Calculated properties

InGaNAs (space group Pmn21) | PBEsol | bulk modulus B$_0$ 94 GPa
Na$_2$PdS$_2$ (space group Immm) | PET-OMat-S+D3(BJ) (machine-learned potential) | bulk modulus B$_0$ 47 GPa
AgCdY$_2$ (space group Fm$\bar{3}$m) | PET-OMAD-S (machine-learned potential) | bulk modulus B$_0$ 63 GPa
In3GaSb4 (space group Pmm2) | PBEsol | bulk modulus B$_0$ 44 GPa
Hg$_2$Se$_3$Te$_3$Zn$_4$ (space group P3m1) | Stillinger-Weber (force field) | bulk modulus B$_0$ 58 GPa
AgAs$_4$Li$_3$Sr$_4$ (space group I$\bar{4}$2m) | PBEsol | bulk modulus B$_0$ 47 GPa
Cu$_2$MgS$_2$Se$_2$Ti (space group Fmm2) | PBEsol | bulk modulus B$_0$ 73 GPa
AlAuHf (space group F$\bar{4}$3m) | LDA | bulk modulus B$_0$ 144 GPa
Cu$_4$HfMgZn$_2$ (space group P4/mmm) | PBEsol | bulk modulus B$_0$ 118 GPa
Ba2CaAl (space group P4mm) | HSE06 | bulk modulus B$_0$ 14 GPa
C$_3$Ge$_4$Sn (space group P3m1) | LDA | bulk modulus B$_0$ 120 GPa
InSSiTe$_2$ (space group C2) | HSE06+D3(BJ) | bulk modulus B$_0$ 36 GPa